Simulation summary

orthorhombic HfO2 (Pca2_1, no. 29), nitrogen–hydrogen complex (N_O–H_i), charge -1, spin 1/2, on the O site with 3 Hf at a mean 2.10 Å, about C1 symmetry, nucleus: Hf with 7 O at 2.06 to 2.26 Å, with the most spin
functional: r2SCAN on HSE06 geometries
remark: hardly checked against measurements for such a metal; this charge is never the stable one; the electron may be partly the host's own; the orbital term is left out, and may be large; the isotropic part lacks core polarization
isotropic ¹⁷⁷Hf hyperfine coupling a: -7.60 MHz
axial ¹⁷⁷Hf hyperfine coupling b (A∥ = a + 2b): 7.91 MHz